Calculated properties

DFT (PBEsol) gives tetragonal intermetallic Cr2Mn3Al (P4/mmm) an elastic constant C33 of 422.5 GPa, an elastic constant C44 of 126.9 GPa, a Hill-averaged Poisson ratio of 0.269, a longitudinal wave speed cL in a polycrystal of 7.682 km s⁻¹, a vt (polycrystal) of 4.318 km s⁻¹ and a Debye temperature ΘD from the average sound velocity of 641.5 K.